* Zn2STe [P3m1, no. 156], uniaxial [11-20] strain of +1%: r2SCAN meta-GGA lowest optical-branch frequency at the BZ center (negative for an imaginary mode) 36.78 1/cm
* K-Cd-Sn-Bi compound K2CdSnBi2 [P3m1, no. 156]: optB86b-vdW heat of formation -0.23 eV per atom
* Ga2Na2S3Se [P3m1, no. 156], under an applied pressure of 3 GPa: r²SCAN+D3(BJ) lattice parameter a 3.546 Å, c-axis lattice parameter 16.28 Å, crystal density 3.379 g/cm3, average nearest-neighbor distance ⟨dNN⟩ 2.453 Å, mean Na-site bond distance (CN = 4) 2.692 Å
* InNbO4 (indium niobium oxide) [P2/c, no. 13]: r2SCAN meta-GGA average nearest-neighbor distance around Nb (CN = 6) 2.007 Å
* SrBaCsO6I [R3, no. 146]: r2SCAN meta-GGA (remark: doubtful; without LO-TO splitting) top zone-centre optical mode 696 1/cm
* ZrTiGe (zirconium titanium germanide) [P4/nmm, no. 129]: DFT (PBEsol) near-Fermi-level density of states (DOS, window half-width ≈ 0.2 eV) 0.851 states/eV per atom, shear modulus (VRH average) 70.17 GPa, VRH-averaged elastic modulus E 180.1 GPa, directionally averaged bare plasma frequency 3.709 eV, ħω_p,ab 4.229 eV, c-axis Drude plasma frequency 2.349 eV
* Tl2Al2SSe3 [P3m1, no. 156]: PET-OMat-S (machine-learned potential) (remark: without LO-TO splitting) top zone-centre optical mode 375 1/cm
* Zn4SSeTe2 [Cm], -3% uniaxial strain along [010]: DFT-LDA atomic volume 23.4 Å^3/atom
* Zr2SiGeO8 [I-4m2, no. 119]: r²SCAN+D3(BJ)-ATM heat of formation -3.13 eV per atom
* In2Al2N3As [Pm]: r2SCAN meta-GGA (remark: without LO-TO splitting) top zone-centre optical mode 635 1/cm
* V-Ir-Mg compound V2Ir3Mg [P4/mmm, no. 123], in the V2Ir3Al lattice: HSE06 hybrid DFT calculated band gap Eg 0.00 eV
* Ag2HgSnS4 (silver mercury tin sulfide) [I-42m, no. 121], uniaxial [001] strain of -1%: HSE06 hybrid DFT atomic volume 24.9 Å^3/atom
* Hf-Pd-Ag-Zn compound HfPdAgZn [F-43m, no. 216]: HSE06 hybrid DFT heat of formation -0.38 eV per atom
* Sr-Ni-Au-Cd compound SrNiAuCd [R3m, no. 160]: r2SCAN meta-GGA near-Fermi-level density of states (DOS, window half-width ≈ 0.2 eV) 0.457 states/eV per atom, average vF 5.590 10⁵ m/s
* VO [P4/nmm]: HSE06 hybrid DFT near-Fermi-level density of states (DOS, window half-width ≈ 0.2 eV) 0.471 states/eV per atom, average vF 5.173 10⁵ m/s
* La-Ni compound LaNi [C2/m, no. 12]: DFT (PBEsol) near-Fermi-level density of states (DOS, window half-width ≈ 0.4 eV) 1.206 states/eV per atom, max. Γ phonon freq. (computed cell) 257.5 1/cm
* CoGe2 [Fm-3m]: r²SCAN-L atomic volume 14.9 Å^3/atom
* Ag-Cu-Au compound AgCuAu2 [Pmm2, no. 25]: DFT (PBEsol) bulk modulus B0 156 GPa
* Hf3ZrNb2N6 (hafnium zirconium niobium nitride) [P-6m2, no. 187]: DFT (PBEsol) (remark: without LO-TO splitting) top zone-centre optical mode 660 1/cm
* PbS2 [I4/mcm], +2.4% uniaxial strain along [100]: HSE06 hybrid DFT c-axis lattice parameter 7.551 Å, crystal density 6.295 g/cm3, average nearest-neighbor distance ⟨dNN⟩ 2.403 Å, shortest S–X distance (X in the first shell) 2.073 Å, maximum distance from S to its first-shell neighbors 2.073 Å, mean strain normal to the load axis -0.892 %
* Ag2HfWO6 (silver hafnium tungsten oxide) [R-3, no. 148]: r²SCAN+D3(BJ) heat of formation -2.10 eV per atom
* Sc-Mn-In compound Sc3MnIn2 [P4/mmm, no. 123]: HISS near-Fermi-level density of states (DOS, window half-width ≈ 0.2 eV) 0.450 states/eV per atom, near-EF spin polarization -25.26 %, largest on-site spin moment 4.560 μ_B
* Ni3In2Ge (nickel indium germanide) [P6/mmm, no. 191]: PBEsol+DMFT largest screened d-shell local moment in the paramagnetic phase 0.070 μ_B, largest unscreened (instantaneous) d-shell local moment 0.996 μ_B, quasiparticle mass renormalization 1.310
* GaAlAu4Mg2Ca2 [C222, no. 21], -4.5% (010) biaxial strain: r2SCAN meta-GGA (remark: doubtful) near-Fermi-level density of states (DOS, window half-width ≈ 0.2 eV) 0.416 states/eV per atom